Compound	Space group	Functional	Volume [Å^3/atom]
InCu3O6	#166	r2SCAN meta-GGA	13
Co2Au2O5	C2/m	r²SCAN+U	12
Cu2FeHf	#160	r2SCAN meta-GGA	14
BeMn2Si3	#38	r2SCAN meta-GGA	11
ScCuSrF6	#2	r2SCAN meta-GGA	12
CoW2ScB3	#63	r2SCAN meta-GGA	11
GeB2Se5	#132	r²SCAN+rVV10	24
CuNi3Co3	#51	r2SCAN meta-GGA	11